r2SCAN+rVV10 run on Si27C18O45H54 model of porous organosilicate glass (SiCOH) with two methyls for every three silicon atoms, reaction Si-CH3 + H2 → Si-H + CH4 of one molecule with one Si-CH3 bond, prior to cleavage of a single 1.84 Å Si–C bond chosen for a low-lying transition state, molecule next to it, target Si bearing 3 O and 1 C, departing C bearing 3 H and 1 Si at 110°, 111° and 111° to that bond (remark: the glass is a bond-switching model) finished: Si–C distance (attacked atom to leaving atom) = 1.84 Å, Si–H attack distance (target atom to the attacking atom of the molecule) = 5.91 Å, H–H separation between the attacking and transferring atoms of the molecule = 0.74 Å, distance between the leaving C and the transferred H = 5.22 Å
r2SCAN+rVV10 run on non-crystalline SiCN hydrogenated to 39 at.% H (cell formula Si36N22C28H54), reaction Si-CH3 + HF → Si-F + CH4 of one molecule with one Si-CH3 bond, at one 1.85 Å bond picked for a low product, with the attacked Si bonded to 2 N and 2 C, and the leaving C to 3 H and 1 Si at angles of 108°, 110° and 114° to the bond, with the molecule beside it, before it reacts (remark: the glass is a bond-switching model) finished: Si–C distance (attacked atom to leaving atom) = 1.84 Å, r(Si_attacked–F_molecule) = 3.66 Å, separation of the migrating hydrogen from the molecule-derived fluorine = 0.97 Å, distance between the leaving C and the transferred H = 2.98 Å